When an added C atom (bonded to 3 C at 1.47 to 1.53 Å; 0.9 Å into the 4H-SiC from the interface) at interstitial C (charge +2; 0.9 Å into the 4H-SiC from the interface) in a stack of 4H-SiC(1-100) with an overlayer of SiO2 is calculated with hybrid DFT (HSE06) (remark: one small model of the interface; includes a wider rearrangement of the stack; atoms move off their sites), the q_IAO(C) in the ground state is 0.18 e.